Computed values

titanium nitride bromide/Bi2Te2Se vdW heterojunction | r2SCAN+rVV10 with HSE06 band edges (remark: unreliable, as it has next to no gap) | conduction band offset Ec(TiNBr) − Ec(Bi2Te2Se) -0.243 eV
hafnium diselenide/BiClTe vdW heterojunction | r2SCAN+rVV10 with HSE06 band edges | conduction band offset Ec(HfSe2) − Ec(BiClTe) -0.178 eV